reaction Ru(PhEt)(chd)* → Ru(cyclo[CH2CHCHCHCHCH])(PhEt)* + H* on Ru(0001), PhEt: ethylbenzene, chd: 1,3-cyclohexadiene by RPBE//rev-vdW-DF2 → energy of the transition state relative to the gas-phase reactant 0.90 eV
SiH4* → SiH3* + H* on Mo(110) precovered with 8.0 O/nm², 1.12 nm² cell by RPBE//rev-vdW-DF2 (remark: the layer rearranges into a higher form than its reference, and a lower one may exist; the top lies below the separated reactants or products) → energy of the transition state relative to the gas-phase reactant -1.20 eV